{"formula": "half-Heusler MnPtSn", "case": "Sn-119 Mossbauer data", "xc": "r²SCAN", "isomer shift (IS) at the Sn site relative to CaSnO3 or SnO2 [mm/s]": 1.61, "electric quadrupole splitting at the tin nucleus [mm/s]": 0.00}
{"formula": "Ca3In2", "sg": "P42/mnm", "xc": "r²SCAN", "nearest-neighbour spacing d(In–In) [Å]": 3.11, "shortest Ca–In distance [Å]": 3.24}
{"formula": "Sc6P2TeSe3", "sg": "C2/m", "xc": "r²SCAN", "Im ε_inter at ħω = 0.5 eV": 36, "Im ε_inter at ħω = 0.75 eV": 41, "Im ε_inter at ħω = 1 eV": 18, "Im ε_inter at ħω = 1.25 eV": 9.2, "Im ε_inter at ħω = 1.5 eV": 6.3, "Im ε_inter at ħω = 2 eV": 4.1}
{"formula": "MgHfCoRh", "sg": "F-43m", "xc": "r²SCAN", "remark": "metallic, and in good metals electrons carry most of the heat", "bulk modulus divided by modulus of rigidity": 2.13, "longitudinal speed of sound [km s⁻¹]": 4.76, "transverse sound velocity [km s⁻¹]": 2.56, "average acoustic velocity [km s⁻¹]": 2.86, "Debye temperature θD [K]": 343, "κ_min [W/m·K]": 0.89}